Simulation summary

Al3 Ca4 Co1 O10 (C2)
functional: hybrid DFT (HSE06)
remark: doubtful: it includes the strain energy of another functional's geometry
ΔE_mix vs. Ima2 Ca2Al2O5 and Ima2 Ca2Co2O5: 2.673 meV per atom